Formula  Space group  System  Method  Remark  Result
Ni₃Cu (110) surface  P4/mmm  d_slab = 5.2 Å  PET-OMat-S (machine-learned potential)  -  surface energy per unit area 2.26 J m-2
PtAg₂ (101̄1) surface  P3̄m1  d_slab = 11.4 Å  HISS  -  WF 4.45 eV
Sr₂HgGe  Fm3̄m  neutral Ar interstitial, supercell of 32 atoms  vdW-DF3-opt2  -  calculated HOMO-LUMO gap 0.000 eV
ZrTi₂Ni₉  C2/m  Mg-for-Ti substitution, substituted fraction x = 1/6  r²SCAN+rVV10  -  electronic density of states near the Fermi level (within about 0.4 eV) 0.723 states/eV per atom
YbNi₂AsP  Fmm2  -  GAM  -  electronic density of states near the Fermi level (within about 0.4 eV) 0.492 states/eV per atom; mixing energy relative to YbNi₂P₂ and YbNi₂As₂ in the I4/mmm structure 18.70 meV per atom
La₃Ti₂N₆ (101) surface  I4/mmm  d_slab = 7.7 Å  GGA-PBEsol  -  electronic density of states near the Fermi level (within about 0.2 eV) 0.318 states/eV per atom
Y4BiTe3  I4/mmm  (100) surface, 12.2 Å film  r²SCAN  -  avg. NN distance rNN 3.069 Å; height difference between the highest and lowest nuclei in the film 10.19 Å; minimum distance between any two atoms 3.015 Å
ZrRuNiIn (110) surface  F4̄3m  d_slab = 6.7 Å  HSE  -  calculated VBM–CBM gap 0.00 eV
Pt₃Ni  R3̄m  -  HSE03  -  electronic density of states near the Fermi level (within about 0.2 eV) 0.539 states/eV per atom; spin polarisation near the Fermi level 8.86 %; largest single-site spin moment (m_max) 1.333 Bohr magnetons
Mg₂InY₃Zn₃  Amm2  -  PET-OMAD-S (machine-learned potential)  -  polycrystalline shear modulus in the Voigt-Reuss-Hill approximation 32.58 GPa; E_VRH 82.41 GPa; ω_max(Γ) of the simulation cell 256.3 cm^-1; mixing energy relative to MgYZn and InYZn in the P6̄2m structure -24.91 meV per atom; ν (Hill average) 0.265; polycrystalline longitudinal elastic wave velocity vl 4.371 km/s
ZrNbZn₆  P4/mmm  -  GGA-PBEsol  -  electronic density of states near the Fermi level (within about 0.4 eV) 0.527 states/eV per atom
TaNi7  P-6m2  neutral Ni vacancy (site 3 of 3), 24-atom cell, Ta-rich  GGA-PBEsol  -  energy of formation 1.61 eV
CaMg₅Ga₂ (100) surface  Immm  d_slab = 10.1 Å  r²SCAN+SOC  doubtful  electronic density of states near the Fermi level (within about 0.2 eV) 0.379 states/eV per atom
PrNi₄Cd  F4̄3m  In-for-Cd substitution, substituted fraction x = 1/4  GGA-PBEsol  -  electronic density of states near the Fermi level (within about 0.4 eV) 1.748 states/eV per atom; spin polarisation near the Fermi level 66.83 %; net spin magnetisation per cell 4.707 Bohr magnetons; largest single-site spin moment (m_max) 1.639 Bohr magnetons
FeSeO₄ (100) surface  Pmn2₁  d_slab = 11.9 Å  EV93  not the ground state  ionisation energy 5.08 eV
ordered TaAs₀.₄P₀.₆  P6̄m2  B-for-P substitution (site 2 of 2), substituted fraction x = 1/9  GAM  -  electronic density of states near the Fermi level (within about 0.4 eV) 0.359 states/eV per atom
CsRb₂Ag₃AsP  R3m  -  rSCAN  -  me* 0.33 m_e
BeAg₂SnS₄ (100) surface  I4̄  d_slab = 14.1 Å  GGA-PBEsol  -  electron affinity χ 4.08 eV
CaV₂O₅  Pmmn  La-for-Ca substitution, substituted fraction x = 1/4  r²SCAN  -  calculated maximum gap around the Fermi energy 0.715 eV; calculated HOMO-LUMO gap 0.000 eV
L12 TiPt₃ (311) surface  -  d_slab = 7.1 Å  HSE  -  calculated VBM–CBM gap 0.00 eV
delafossite CuInO₂  -  Re-for-In substitution, substituted fraction x = 1/7  GGA-PBEsol  -  substitution energy 2.51 eV
Zr₂WSi₂  P4/mbm  neutral W-site vacancy, supercell of 30 atoms  r²SCAN  -  electronic density of states near the Fermi level (within about 0.4 eV) 0.378 states/eV per atom
Ti2Pt3  Cmcm  (001) surface, 6.9 Å film  r²SCAN  -  avg. NN distance rNN 2.581 Å; height difference between the highest and lowest nuclei in the film 4.578 Å; minimum distance between any two atoms 2.553 Å
AgCu₄Al₂ (100) surface  I4/mmm  d_slab = 4.5 Å  vdW-DF2  doubtful: it includes the strain energy of another functional's geometry  surface energy per unit area 1.16 J m-2
Sr₄O₃  P4̄3m  -  MACE-MPA-0 (machine-learned potential)  -  polycrystalline shear modulus in the Voigt-Reuss-Hill approximation 14.82 GPa; E_VRH 37.85 GPa; C11 38.87 GPa; C12 22.95 GPa; C44 22.45 GPa; ν (Hill average) 0.277
LaSc₂Ga₄ (100) surface  Immm  d_slab = 8.1 Å  r²SCAN  -  WF 3.72 eV
Sc₄Ru₂NiGa  R3̄m  Pb-for-Ga substitution, substituted fraction x = 1/4  r²SCAN  -  electronic density of states near the Fermi level (within about 0.4 eV) 0.509 states/eV per atom
Sc₃CoAl₃Sn₂  P31m  neutral Sn-on-Sc antisite, 27-site supercell, all Δμ = 0 relative to the elemental phases  r²SCAN  -  energy of formation 2.79 eV
Mo₂CoB₂ (100) surface  Immm  d_slab = 6.3 Å  r²SCAN  -  avg. NN distance rNN 2.028 Å; height difference between the highest and lowest nuclei in the film 4.568 Å; minimum distance between any two atoms 1.794 Å
Sc₅Ge₃  P6₃/mcm  Ag-for-Sc substitution (15-fold site), substituted fraction x = 1/20  r²SCAN  -  substitution energy 1.96 eV
MgY₃N  R3̄c  -  GGA-PBEsol  -  heat of formation -0.79 eV per atom
Ta2Fe3Ga  P63/mmc  (10-10) surface, 8.3 Å film  HSEsol  -  WF 4.31 eV